DFT results

## NdNiGa2 (space group Cmmm, No. 65)
BEEF-vdW results
formation enthalpy: -0.61 eV per atom

## Sr16Hg16Cd32O (space group C2/m, No. 12), treated as non-magnetic
r²SCAN results
formation enthalpy: -0.42 eV per atom